First-principles data

- tetragonal SnTl2Te5 (space group I4/mcm): r2SCAN+rVV10 sunlight absorbed by an opaque piece 54 %, daylight through a 10 nm film 27 %, width of hyperbolic range 0.00 eV, mean interband ε2 from 800 to 2500 nm 13
- monoclinic AcH(CN2) (space group P2_1/m): r2SCAN distance to the next valence band 0.00 eV
- orthorhombic CoPuC2 (space group Amm2): r2SCAN sizes of spin moments (with spin-orbit coupling, Pu) 4.22 μB
- hexagonal Ti3Hf3Ge2Si (space group P-62m): r2SCAN bulk modulus 146 GPa
- triclinic C11H16ClNO3 (space group P-1): r2SCAN+rVV10 shifted to the HSE06 gap refractive index at long wavelengths 1.79, electronic permittivity 3.20, refractive index at 589 nm 1.87, birefringence at long wavelengths 0.391, birefringence at 589 nm 0.473, Abbe number 11
- Fr3GaF6 (space group Fm-3m): r2SCAN shifted to the HSE06 gap refractive index at long wavelengths 1.55, electronic permittivity 2.40, refractive index at 589 nm 1.56, Abbe number 81, onset of direct absorption at 1 per μm 7.92 eV, calculated onset above band gap 0.62 eV
- KAg2NpCl8 (space group P-1): r2SCAN+rVV10 shifted to the HSE06 gap electronic permittivity 18.2, refractive index at 589 nm 1.96, birefringence at long wavelengths 4.755, birefringence at 589 nm 0.792, onset of direct absorption at 1 per μm 0.31 eV, calculated onset above band gap 0.10 eV
- PaHS2 (space group R3m): r2SCAN+rVV10 mean electron mass 5.10 electron masses
- tetragonal Sn3InMg12 (space group P4/mmm): r2SCAN volume 22.1 Å³ per atom
- orthorhombic NaEuC2O6 (space group Pmc2_1): r2SCAN shifted to the HSE06 gap refractive index at long wavelengths 1.90, electronic permittivity 3.60, refractive index at 589 nm 2.35, birefringence at long wavelengths 0.348, birefringence at 589 nm 0.669, onset of direct absorption at 1 per μm 2.27 eV
- orthorhombic ZnSb2O3Cl2 (space group Pnma), 121Sb Mössbauer resonance: r2SCAN+rVV10 mean isomer shift against InSb -4.05 mm/s
- tetragonal InRh4Y3 (space group P4/mmm): r2SCAN electrons per atom (filled shells, Y 4d) 2.0, band centre from the Fermi level (filled shells, Y 4d) -2.68 eV, electrons per atom (filled shells, Rh 4d) 8.4, band centre from the Fermi level (filled shells, Rh 4d) -2.46 eV, electrons per atom (filled shells, In 5s) 1.1, band centre from the Fermi level (filled shells, In 5s) -6.49 eV
- rhombohedral Re2CoRa4O12 (space group R-3m): HSE06 calculated band gap 2.78 eV
- tetragonal TlFr4F5 (space group I4): r2SCAN shifted to the HSE06 gap onset of direct absorption at 1 per μm 5.82 eV, calculated onset above band gap 0.18 eV, onset of direct absorption at 10 per μm 5.82 eV, direct absorption at 589 nm 0.00 per μm, efficiency of an ideal solar cell 0.5 μm thick by direct absorption 0.0 %
- tetragonal La5TlTe4 (space group I4/m): r2SCAN+rVV10 interband ε2 (3 eV) 4.3, interband ε2 (5 eV) 7.5
- triclinic FeLa2CaO6 (space group P-1): r2SCAN+U elastic constant (C45) -9.6 GPa, elastic constant (C46) 2.9 GPa, elastic constant (C56) 6.9 GPa
- YPdZn (space group P-62m): r2SCAN electrons per atom (filled shells, Y 4d) 2.2, band centre from the Fermi level (filled shells, Y 4d) -2.36 eV, electrons per atom (filled shells, Pd 4d) 9.4, band centre from the Fermi level (filled shells, Pd 4d) -3.54 eV, electrons per atom (filled shells, Zn 3d) 10, band centre from the Fermi level (filled shells, Zn 3d) -7.27 eV
- Rh2InSi (space group Cmcm): r2SCAN resistivity times mean free path along worst axis 30.4 ×10⁻¹⁶ Ω m²
- tetragonal SnBeK2Se4 (space group I-4): r2SCAN+rVV10 band centre from the valence band top (filled shells, Se 4p) -1.86 eV
- Y6In5Al (space group Cmmm): r2SCAN shear modulus 25.0 GPa, Young's modulus 66.1 GPa, Poisson ratio 0.32, density 6.05 g/cm³, hydrostatic bulk modulus 62.3 GPa, universal anisotropy index 5.7
- orthorhombic PaBa2O3N (space group Immm): r2SCAN mean Bader charge (Ba) 1.53 e, mean Bader charge (Pa) 2.73 e, mean Bader charge (O) -1.38 e, mean Bader charge (N) -1.64 e
- monoclinic Ta2PaLiO8 (space group C2/m): r2SCAN energy of formation -3.18 eV per atom
- orthorhombic Li2SbBS4 (space group Pmn2_1): r2SCAN hole mass (along a) 0.12 m_e, hole mass (along b) 2.2 m_e, hole mass (along c) 10 m_e
- tetragonal Ti5B2Se (space group I4/mcm): r2SCAN energy of formation -0.77 eV per atom
- Rb3CaNp2O9 (space group P3m1): r2SCAN+U electrons per atom (filled shells, Rb 4p) 5.9, band centre from the valence band top (filled shells, Rb 4p) -8.74 eV, electrons per atom (filled shells, Np 6d) 1.7, band centre from the valence band top (filled shells, Np 6d) -2.98 eV, electrons per atom (filled shells, Np 5f) 3.5, band centre from the valence band top (filled shells, Np 5f) -1.71 eV
- tetragonal InZn4Ag5 (space group P4/mmm): r2SCAN electrons per atom (filled shells, In 5p) 2.5, band centre from the Fermi level (filled shells, In 5p) -3.66 eV
- monoclinic NiPbNa2F6 (space group C2/m): r2SCAN+U sizes of spin moments (with spin-orbit coupling, Ni) 1.74 μB
- PmBiPa2O8 (space group Pmmm): r2SCAN shifted to the HSE06 gap refractive index at 589 nm (along a) 2.38, refractive index at 589 nm (along b) 2.39, refractive index at 589 nm (along c) 2.38
- KTlB2Br8 (space group R-3): r2SCAN+rVV10 mean electron mass 2.20 electron masses
- TaAl7 (space group Fm-3m): r2SCAN nearest neighbours (Al–Al) 2.83 Å, nearest neighbours (Ta–Al) 2.83 Å
- monoclinic ZnNi6La2Ge (space group C2/m): r2SCAN resistivity times mean free path along worst axis 29.6 ×10⁻¹⁶ Ω m²
- rhombohedral InZnF6 (space group R-3): r2SCAN site moments (Zn) 0.29 μB